SnF4 (001) surface, reaction Sn* + 4 F* + 2 Si(CH3)3(OCH3)(g) → Sn vacancy + SnF2(OCH3)2(g) + 2 SiF(CH3)3(g) at a top Sn atom (originally bonded to 6 F), simulation cell with a 1.65 nm² cross-section parallel to the surface by rev-vdW-DF2//r²SCAN+rVV10 (remark: r2SCAN+rVV10 missed its lab check on which materials etch) → overall reaction energy per atom removed 2.68 eV
antiferrodistortive strontium titanium oxide, Os substitutional on Ti (Os_Ti), charge 0, spin 1, about C1 symmetry, nucleus: Os with 6 O at 1.93 to 2.00 Å, part of the defect and with the most spin by HSE (remark: transition-metal guests' couplings missed their lab check; some of the distortion may be the host's own; the orbital term is left out, and may be large; the isotropic part lacks core polarization; in a test radical the isotropic part was over 25% off the all-electron value) → dipolar hyperfine coupling constant T of ¹⁸⁹Os (A∥ = A_iso + 2T) 39.0 MHz
SiCl3F* → SiCl2F* + Cl* on Si/Ti-terminated Ti5Si3(0001) by rev-vdW-DF2 (remark: not checked against measurements; the program warned about an electronic state) → reaction energy with each species adsorbed separately -2.01 eV
PH3 on unterminated Si(111)-(2×2) adatom/rest-atom surface, adsorbed without dissociation, 0.65/nm² by RPBE-D3//r²SCAN+rVV10 (remark: the same calculation in r2SCAN+rVV10 missed its lab check; the gap nearly closes, so it's sensitive to the cell and method) → adsorption energy E_ads (negative = exothermic) -0.41 eV
amorphous In-Zn oxide (In:Zn = 1:3), Zn atom (bonded to 4 O; 3.27 Å from the defect) at an O vacancy with one H 4.1 Å away (charge -1; as H on metal; the missing O was bonded to 1 In and 3 Zn; the metals nearest to the vacant site are In at 1.4 Å, Zn at 1.8 Å, Zn at 2.1 Å, Zn at 2.7 Å and Zn at 3.3 Å) by r²SCAN (remark: not checked against measurements; a learned potential made the glass; it may ionize in a larger cell; metals trap two of the electrons, and in HSE06 such forms are almost never as stable as charge +1; without the cell's charged background, about 0.2 eV higher per unit of positive charge; with the core hole its sign may differ) → initial-state contribution to the Zn 1s binding energy shift from the average over Zn atoms in the defect-free film 0.18 eV, initial-state chemical shift of the Zn 1s XPS binding energy from the same atom's defect-free value 0.00 eV
wurtzite GaN (P63mc), interstitial Ta, net spin 1 μB at charge +4 and 0 μB at charge +3, in a metastable form at charge +3 by HISS + one-dimensional multiphonon theory with HSE06 coupling (remark: the same atoms are lower as another defect; an unsure charge correction; the repulsion is overstated; such values missed their lab check badly, and real capture can be far faster) → σp(T = 300 K) for direct multiphonon capture of a hole at a defect of charge +3 1.7e-20 cm²
Zr_i in amorphous Ru72B28, seeded in the largest open-volume sites and relaxed, site-averaged by PBEsol on r²SCAN geometries (remark: not checked against measurements; a learned potential made the glass; some hops don't start from their lowest state; other atoms move most in some hops) → E_sol(TS) of the lowest-barrier hop, ref. bulk Zr 1.30 eV
RhAl (rhodium aluminide) (Pm-3m, no. 221), vacancy-mediated migration of Ca, occupying the Al lattice site, associated with a missing Al atom by r²SCAN (remark: this method missed its lab check; an upper bound) → diffusion activation energy at constant vacancy concentration 2.08 eV
Ge(111), with one H on each top Ge atom, etch step Br2(g) → Br (on a further Ge and a further Ge) + Br (on a further H), with the surface's Ge-Ge and Ge-H parted, which frees HBr (the first reaction of Br2 near the Ge-Ge back bond of (*Ge)GeBr3; once the site has reacted with 2 HBr), 1.25 nm² cell by r²SCAN+rVV10 → zero-point energy change upon adsorption prior to reaction 0.01 eV, zero-point energy correction to the reaction energy, from separated reactants to product 0.02 eV
zinc blende AlN with Mg on 25% of the cation sites and Sn on 25% of the cation sites, stress-free, one quasi-random Al24Mg12Sn12N48 cell by HSE06 on r²SCAN+rVV10 geometries (remark: not checked against measurements) → E − Ewz 32.7 meV per formula unit
InAlP2 (P-4m2, no. 115), Fe interstitial (Fe_i), optimal growth conditions for doping, Fe at -0.14 eV on a chemical-potential scale where the pure element is 0 by r²SCAN with HSE06 band edges (remark: a lower state may be missing; an unsure finite-size correction; not checked against measurements) → formation energy in the +3 charge state with the Fermi level at the valence band maximum 0.34 eV
8-formula-unit SrZrO3 perovskite supercell with 1 In substituted for Zr and 1 F for O, lowest-energy configuration found, zero stress, space group P1, pseudocubic axes with a ≤ b ≤ c by PBEsol on r²SCAN+rVV10 geometries (remark: not checked against measurements) → mean Born dynamical charge of fluorine in the a direction -1.35 e, avg. F Born effective charge (BEC, bb component) -1.24 e, mean Z*cc(F) -2.26 e
second transition state in the aqueous cleavage of the Ge-Ge bond of Ge(GeH3)2(OH)-GeH3 (a cluster model of germanium) by water (helped by NH3), 3 further explicit waters, etchant at 1 mol/L, associative path; at this point: Ge-Ge breaks by ωB97M-V/SMD//B3LYP-D4 → Ge-Ge Wiberg bond order (bond to the leaving group) 0.33, IAO charge on the central Ge atom 0.79 e, IAO-derived partial atomic charge on the Ge being displaced -0.29 e
RuTi (Pm-3m), Sn on Ru's site by PBEsol on r²SCAN geometries (remark: not checked against measurements) → solution energy of Sn relative to bulk Sn and bulk Ru 1.85 eV
the reaction HCOOH* → HCO* + OH* on Ru(0001) precovered with 5.9 O per nm², 1.02 nm² cell by optB88-vdW//rev-vdW-DF2 (remark: the same calculation in rev-vdW-DF2 missed its lab check on clean surfaces' barriers; the barrier may be too high, as the path starts above the reactants' lowest state) → activation energy from the adsorbed reactant 0.86 eV, reverse activation energy relative to the separately adsorbed products 0.71 eV, TS energy shift, covered minus clean surface, gas-referenced 0.42 eV
the aqueous cleavage of the Si-N bond of Si(NH2)F2-N(SiH3)2 (a cluster model of silicon nitride) by two HF, 3 further explicit waters, etchant at 1 mol/L, its parts already together, associative path by ωB97M-V/SMD//B3LYP-D4 (remark: this method missed its lab check; the change with temperature is unreliable; rough, as its top isn't a saddle; ωB97M-V's Si-N barriers are far below those from measured etch rates) → maximum Gibbs energy rise from the reactants or any minimum to a later transition state at 80 °C 49.6 kJ mol⁻¹, base-10 logarithm of the per-bond Eyring rate in s⁻¹ at 80 °C and a pre-associated etchant concentration of 1 mol L⁻¹ 5.5
zinc-blende CdTe (F-43m), vacancy of Te next to interstitial H, charge -1, C2v symmetry, local vibrational mode: the 3rd highest of 3, a bend or wag of H across its bonds to Cd and Cd by r²SCAN (remark: the cell may be too small) → harmonic frequency 483 cm-1, harmonic frequency calculated in the 64-atom host supercell with one k-point 477 cm-1, wavenumber ν̃ in the harmonic approximation for ²H on the defect's H site 343 cm-1
defect complex of an oxygen vacancy and an added hydrogen atom near the a-HfO2/a-SiO2 heterointerface, in the amorphous SiO2, 1.5 Å away from interface 1 by r²SCAN (remark: one site in one model; shallow levels aren't counted; the passivant doesn't stay bonded at the defect; the defect moves or rebonds away from this site; includes a wider rearrangement of the stack; its depth differs with its charge) → thermodynamically stable charge state with EF at the valence band maximum of amorphous HfO2 3 e, stable defect charge for the Fermi level at the bottom of the conduction band of amorphous HfO2 -1 e
clean InN(11-20) surface, reaction N2H4(g) → N2H3* + H* (dissociative adsorption; N2H3 goes to the In atom and H to the N atom) at two bonded surface atoms (bare In and bare N), cell cross-section 1.40 nm² parallel to the surface by RPBE//r²SCAN+rVV10 (remark: r2SCAN+rVV10 missed its lab check on barriers; a higher saddle may lie on the way) → activation energy with respect to the adsorbed reactant 0.86 eV, ΔE‡ measured from the infinitely separated reactants -0.20 eV, reverse barrier relative to an intermediate state 0.57 eV
amorphous Ga-Zn oxide (Ga:Zn = 1:1), O atom (bonded to 3 Ga; 2.64 Å from the defect) at an O vacancy holding one H (charge +1; as H on metal; the missing O was bonded to 2 Ga and 1 Zn; nearest metals Ga at 1.8 Å, Zn at 2.0 Å, Ga at 2.8 Å, Ga at 3.5 Å and Ga at 3.6 Å) by LAK on r²SCAN geometries (remark: such values missed their lab check; a learned potential made the glass) → nuclear quadrupole coupling constant C_Q of ¹⁷O 3.81 MHz
one V atom on a free-standing 1H-MoTe2 sheet with an O impurity on one Te site of the upper surface by RPBE on r²SCAN+rVV10 geometries (remark: not checked against measurements) → activation energy for penetration of the sheet from its lowest-energy site 2.41 eV
wurtzite beryllium monoxide (P6_3mc, no. 186), vacancy on the O sublattice (V_O), total spin moment of 1 μB in the +1 charge state and 0 μB in the 0 charge state by HSE06 + one-dimensional multiphonon theory (remark: such values missed their lab check badly, and real capture can be far faster) → σp(T = 300 K) for direct multiphonon capture of a hole at a defect of charge 0 4e-21 cm², σp(T = 150 K) for direct multiphonon capture of a hole at a defect of charge 0 3.9e-21 cm², σp(T = 450 K) for direct multiphonon capture of a hole at a defect of charge 0 7.1e-21 cm², hole capture coefficient Cp at room temperature by direct multiphonon capture, initial charge state 0 3.8e-14 cm³/s, thermal activation energy of σp near 300 K, hole capture by the defect in charge state 0 0.02 eV
TiAlN2 (I4_1/amd, no. 141), vacancy-mediated migration of In, alloy with ordered site occupancy, diffusing atom at a N lattice site, forming a pair with a missing N atom by PBEsol on r²SCAN geometries (remark: not checked against measurements) → vacancy–solute binding energy, positive for attraction 1.31 eV
AlN (aluminium nitride), Ga-Hf pair (Ga_Al–Hf_Al), charge 0, spin 1/2, about C1 symmetry, nucleus: Al with 4 N at 1.90 to 1.92 Å, 2.97 Å from the atom with the most spin by PBEsol on HSE06 geometries → ²⁷Al quadrupolar coupling constant -1.79 MHz, Voronoi spin population of the atom 0.108 electrons